| formula | symmetry | method | remark | surface energy [J/m2] |
|---|---|---|---|---|
| hexagonal Co$_3$Mg$_2$Si (10$\bar{1}$1) | P6$_3$/mmc | r²SCAN | - | 1.83 |
| orthorhombic MnVB$_3$ (101) | Cmcm | r²SCAN | - | 2.61 |
| triclinic Nb$_{12}$FeBi$_3$O$_{36}$ (100) | P1 | r²SCAN | may be polar | 0.75 |
| orthorhombic Pb$_{24}$O$_{23}$Se (001) | Amm2 | r2SCAN+rVV10 | - | 0.18 |